compound & case & method & remark & anharmonic wavenumber (Morse estimate) [cm-1] \\
\hline
α-cristobalite SiO2(101) with 4.9 single silanols per nm² & band of the O-H stretch of weakly hydrogen-bonded OH bonded to Si (the lower in wavenumber of 2 such; 2 modes per cell) at the reacting site before the step O-H* + SiPh(OMe)3 → O-SiPh(OMe)2* + MeOH, 1.6 nm² cell & r²SCAN+rVV10 & such values missed their lab check in r2SCAN+rVV10; rough for a hydrogen-bonded group & 3499 \\